Computed values

TiNbGa2As2 (P4mm) was studied in revTPSS (remark: doubtful: it includes the strain energy of another functional's geometry), where its formation energy equals -0.54 eV per atom.

Within PBEsol, Cd2Mg2S3Se (P4/mmm) is found to have a formation energy of -0.94 eV per atom.

Zn6Mo (Fm-3m) was studied in PET-OMat-S (machine-learned potential), where its bulk modulus equals 90 GPa.

Ti3Pd4 (I4/mmm) was studied in HSE12s, where its DOS near E_F (about ±0.2 eV) equals 0.620 states/eV per atom.